Computed values

When HCHO adsorbed on Mo/Si-terminated tetragonal MoSi2(110) is calculated with detailed balance with unit sticking on RPBE//rev-vdW-DF2 (remark: the same calculation in rev-vdW-DF2 missed its lab check on binding energies), the log10 of the desorption rate constant in s⁻¹ (200 °C) is 6.9, the log10 of the desorption rate constant in s⁻¹ (300 °C) is 8.8 and the log10 of the desorption rate constant in s⁻¹ (400 °C) is 10.0.
We ran detailed balance with unit sticking on RPBE//rev-vdW-DF2 on the AlH3 adsorbate on Ni(111) (remark: the same calculation in rev-vdW-DF2 missed its lab check on binding energies) and found that its log10 of the desorption rate constant in s⁻¹ (200 °C) is -1.3, its log10 of the desorption rate constant in s⁻¹ (300 °C) is 1.8 and its log10 of the desorption rate constant in s⁻¹ (400 °C) is 3.9.